Simulation summary

With r2SCAN on HSE06 geometries, we obtain for P on O's site in α-Al2O3 [R-3c] (charge 0, spin 1/2, about C2 symmetry, nucleus: Al with 5 O at 1.78 to 2.12 Å and 1 P at 2.12 Å, 2.12 Å from the atom with the most spin, mean of 2 alike) a quadrupole coupling eQVzz/h of ²⁷Al of -17.7 MHz and a net spin on the atom (in its Voronoi cell) of 0.002 electrons.
Calculations on a pair made of a vacant Al site and an O substitutional on N in AlN (charge -1, spin 1/2, about C1 symmetry, nucleus: Al with 4 N at 1.87 to 1.89 Å, 1.88 Å from the atom with the most spin) with DD-PBE0 on HSE06 geometries (remark: the sign means little, as η is near 1) yield a quadrupole coupling eQVzz/h of ²⁷Al of 3.64 MHz.